Simulation summary

formula & symmetry & theory & direction-averaged linear CTE at 300 K (MLIP) [10⁻⁶/K] & mean Grüneisen constant at 300 K using a machine-learned force field & thermal pressure coefficient αK_T at 300 K (MLIP) [MPa/K] & a-axis CTE at 300 K (MLIP) [10⁻⁶/K] & linear thermal expansivity parallel to b at T = 300 K (machine-learned force field) [10⁻⁶/K] & coefficient of linear thermal expansion parallel to c at 300 K (machine learning force field) [10⁻⁶/K] \\
\hline
RbBa$_4$O$_4$ & I4/m, no. 87 & a learned potential, quasi-harmonic to first order, on a structure that the potential relaxed and DFT didn't & 15.5 & 1.39 & 2.21 & 19.2 & 19.2 & 8.3 \\